Calculated properties

r²SCAN+rVV10 on rev-vdW-DF2 geometries gives an ordered monolayer of the phosphonic acid C6H6F9O3P (R-PO(OH)2 → RPO3H* + ½ H2, R = 1H,1H,2H,2H-perfluorohexyl) on pristine (111) facet of Rh (2.3 molecules/nm², 1 per cell) (remark: this kind of calculation missed its lab check; such changes were mostly too negative) a change in work function on coating of -0.49 eV.
r²SCAN+rVV10 on rev-vdW-DF2 geometries gives an ordered monolayer of the carboxylic acid C13H26O2 (R-COOH → RCOO* + H*, R = dodecyl, H* on a surface anion) on bare rutile SnO2(110) (2.33 molecules/nm², 1 per cell) (remark: this kind of calculation missed its lab check; sensitive to the slab's thickness; such changes were mostly too negative) a change in work function on coating (the step in the vacuum level, with no band bending) of -2.03 eV.
r²SCAN+rVV10 on rev-vdW-DF2 geometries gives an ordered monolayer of the phosphonic acid C12H27O3P (R-PO(OH)2 → RPO3H* + ½ H2, R = dodecyl) on pristine (111) facet of Pd (3.81 molecules/nm², 1 per cell) (remark: this kind of calculation missed its lab check; r2SCAN+rVV10's magnetism here may be an artefact; such changes were mostly too negative) a change in work function on coating of -1.09 eV.
BEEF-vdW on rev-vdW-DF2 geometries predicts that an ordered monolayer of the carboxylic acid C5H10O2 (R-COOH → RCOO* + H*, R = butyl, H* on a surface anion) on clean MgO(100) surface (4.55 molecules/nm², 2 per cell) (remark: this kind of calculation missed its lab check; such changes were mostly too negative) has a change in work function on coating (the step in the vacuum level, with no band bending) of 0.92 eV.
r²SCAN+rVV10 on rev-vdW-DF2 geometries gives an ordered monolayer of the thiol C12H10S (R-SH → RS* + ½ H2, R = biphenyl-4-yl) on bare Ir(111) (4.49 molecules per nm², 2 per cell) (remark: this kind of calculation missed its lab check; such changes were mostly too negative) a change in work function on coating of -2.18 eV.
BEEF-vdW on rev-vdW-DF2 geometries gives an ordered monolayer of the sulfonic acid C4H10O3S (R-SO3H → RSO3* + H*, R = butyl, H* on a surface anion) on bare tetragonal SrTiO3(001), SrO-ended (4.95 molecules/nm², 3 per cell) (remark: this kind of calculation missed its lab check; such changes were mostly too negative) a change in work function on coating (the step in the vacuum level, with no band bending) of 2.11 eV.
optB88-vdW on rev-vdW-DF2 geometries gives an ordered monolayer of the phosphonic acid C7H9O3P (R-PO(OH)2 → RPO3H* + ½ H2, R = benzyl) on pristine (111) facet of Pt (3.75 molecules/nm², 1 per cell) (remark: this kind of calculation missed its lab check; such changes were mostly too negative; noisy by about 0.05 eV; includes a rearrangement of the surface) a change in work function on coating of -1.96 eV.
r²SCAN+rVV10 on rev-vdW-DF2 geometries gives an ordered monolayer of the phosphonic acid C10H6F17O3P (R-PO(OH)2 → RPO3* + H2, R = 1H,1H,2H,2H-perfluorodecyl) on pristine (0001) facet of Co (2.72 molecules/nm², 1 per cell) (remark: this kind of calculation missed its lab check; such changes were mostly too negative) a change in work function on coating of 0.64 eV.